First-principles data

clean Al(111), ordered monolayer of the alcohol C4H10O (R-OH → RO* + ½ H2, R = butyl), 3.63 molecules per nm², 1 per cell; optB88-vdW on rev-vdW-DF2 geometries (remark: not checked against measurements; a thicker slab binds a little more weakly); energy change per molecule on reaction of the gas with the uncoated surface (negative if energy is released) -1.61 eV
bare Ir(111), ordered monolayer of the carboxylic acid C11H5F17O2 (R-COOH → RCOO* + ½ H2, R = 1H,1H,2H,2H-perfluorodecyl), 3.14 molecules per nm², 2 per cell; rev-vdW-DF2 (remark: not checked against measurements; a thicker slab probably binds a little more strongly); energy change per molecule on reaction of the gas with the uncoated surface (negative if energy is released) -1.38 eV; areal reaction energy ΔE/A (uncoated surface and gas as reference, ΔE < 0 favorable) -4.4 eV/nm²